Simulation summary

formula  symmetry  case  method  remark  result
SbGaS2Te  Cc  -  DFT-r2SCAN  -  hole eff. mass (directional harmonic avg.) 0.373 m_e
potassium gold selenide KAuSe  Cmcm  Zn_Au defect, 1 in 8  DFT-r2SCAN  doubtful: a missing or small moment may come from starting with too little spin, or none  substitution energy 1.4 eV
ordered Mn2Ga0.5Al2.5  C2/m  -  r2SCAN+rVV10  doubtful: it includes the strain energy of another functional's geometry  enthalpy of formation -0.2 eV atom⁻¹
Nb3Au2  I4/mmm  Ga substituting for Au, 1 in 10  N12-SX  -  density of electronic states g(E) within roughly 0.4 eV on either side of the Fermi level 0.426 states/eV per atom
intermetallic Y3NiIn5  -  slab cut parallel to the (10-10) plane, about 13 Å thick (on the ordered crystal's own axes), with Tl for the outermost In  DFT-HSE06  -  calculated E_gap 0.0 eV
Ni5O8  R-3m  S substituting for O (3-fold site), 1 in 16  DFT-HSE06  -  net spin magnetization integrated over the cell 8 μ_B; highest spin magnetic moment among all atomic sites 1.770 μ_B
intermetallic NbRh  P4/mmm  Mo_Rh defect, 1 in 16  DFT-r2SCAN  -  density of electronic states g(E) within roughly 0.4 eV on either side of the Fermi level 0.842 states/eV per atom
Lu2Si2O7 (lutetium disilicate)  P21/c  neutral He_i defect, 44-atom cell  DFT-HSE06  -  maximum displacement of a host atom from its unrelaxed position 0.161 Å
intermetallic MoRh2Co(100) surface  I4/mmm  7.5 Å film  PET-OMat-S (machine-learned potential)  -  surface energy 2.6 J/m²
AgMnO4 (silver(I) permanganate)  P21/c  (010)-oriented surface, 12.5 Å film  vdW-DF2  -  electron affinity 6.0 eV
hafnium titanium carbide Hf5Ti2C7  P-1  P_C defect (site 2 of 4), 1 in 14  DFT-r2SCAN  -  density of electronic states g(E) within roughly 0.4 eV on either side of the Fermi level 0.147 states/eV per atom
Ti2STe3  Pm  Sb substituting for Te (site 2 of 3), 1 in 12  HSE06+D3(BJ)  doubtful: it includes the strain energy of another functional's geometry  substitution energy 1.1 eV
intermetallic MgMn2Rh3  P4/mmm  Sn_Mg defect, 1 in 4  DFT-r2SCAN  -  density of electronic states g(E) within roughly 0.4 eV on either side of the Fermi level 0.740 states/eV per atom; near-EF spin polarization 53.35 %; net spin magnetization integrated over the cell 33.97 μ_B; highest spin magnetic moment among all atomic sites 3.851 μ_B
rubidium magnesium manganese fluoride Rb2MgMnF6  P4/mmm  Ag_Mg defect, 1 in 4  optB88-vdW  not the ground state  net spin magnetization integrated over the cell 19 μ_B; highest spin magnetic moment among all atomic sites 4.375 μ_B
ordered In0.375Ga0.5Al0.125Sb  Pm  Se_Sb defect (site 1 of 8), 1 in 16  DFT-PBEsol  doubtful  substitution energy -0.3 eV
intermetallic HfTa5Mo4(110) surface  P4/mmm  6.8 Å film  DFT-PBEsol  -  density of electronic states g(E) within roughly 0.2 eV on either side of the Fermi level 1.023 states/eV per atom